Computed values

We ran PBE+D3(BJ) on the bismuth vanadium sulfide BiVS4 (P-6m2) (+2.4% [1-100] uniaxial strain) and found that its lattice parameter a is 3.474 Å, its lattice parameter c is 11.66 Å, its theoretical density is 5.362 g/cm^3, its mean nearest-neighbor separation is 2.566 Å, its shortest center-to-vertex distance in the S coordination polyhedron is 2.420 Å and its longest center-to-vertex distance in the S coordination polyhedron is 2.721 Å. We ran PBEsol on CuPt-type GaAs0.5Sb0.5 (-1% [0001] uniaxial strain) and found that its lattice parameter a is 4.176 Å, its lattice parameter c is 20.23 Å, its theoretical density is 5.479 g/cm^3, its mean nearest-neighbor separation is 2.497 Å, its shortest center-to-vertex distance in the As coordination polyhedron is 2.439 Å and its longest center-to-vertex distance in the As coordination polyhedron is 2.521 Å. When Ir (iridium) is calculated with PBEsol, the lattice parameter a is 3.833 Å, the theoretical density is 22.66 g/cm^3 and the mean nearest-neighbor separation is 2.711 Å. In the lab, it shows a = 3.84 Å and a density of 22.5 g/cm³ (fcc, 293 K). We ran PBE on ordered Ga0.5Al0.5Sb (Pmc21) and found that its lattice parameter a is 4.397 Å, its b is 7.579 Å, its lattice parameter c is 7.226 Å, its theoretical density is 4.692 g/cm^3, its mean nearest-neighbor separation is 2.689 Å and its shortest center-to-vertex distance in the Al coordination polyhedron is 2.692 Å.